DFT results

r²SCAN ΔSCF gives the vacancy–silicon complex (VAl–SiAl) in zinc-blende aluminum arsenide (charge -2, atom: Si with 4 As at 2.33 to 2.42 Å, part of the defect) (remark: such values missed their lab check; one k-point can split like atoms by about 0.3 eV; the frozen core may make Si's shifts 10 to 20% too large) an initial-state Si 2p binding-energy shift with respect to the Si_Al defect with charge +1 of -1.11 eV.